Calculated properties

## W(110) (bare) against a-Si3N4 terminated by NH2 at 4.3 per nm² and NH at 4.3 per nm², initial uptake of tris(tert-butoxy)(hydroxy)silane with no inhibitor, precursor at 10 Pa
transition-state theory on optB88-vdW//r2SCAN+rVV10 (no better than guessing on published processes) results
remark: r2SCAN+rVV10 missed its lab check on sticking probabilities; first steps on ideal surfaces, not a film's selectivity; one patch of a glass that a learned potential made; the slab has a lower form; this approach missed its lab check on selectivity; uptake on Si3N4 may be too low
log10 of the uptake rate on W(110) over that on Si3N4 (150 °C): 0.0